Simulation summary

CsRbPb2Cl6 (space group Pmn21)
functional: r2SCAN
calculated band gap: 3.67 eV

SrIn2O4 (strontium indate) (space group P21/m)
functional: HSE06
calculated band gap: 3.66 eV
lab value: SrIn2O4 (tunnel structure, Pnma): band gap = 3.6 eV

InBN2 (space group P-4m2), under biaxial strain of +1.5% in the (110) plane, other dimensions fixed
functional: HSE06
calculated band gap: 1.78 eV

hafnon (hafnium silicate), at 20 GPa
functional: LDA
calculated band gap: 5.68 eV
lab value: HfSiO4 (amorphous) at ambient pressure: band gap = 6.0 eV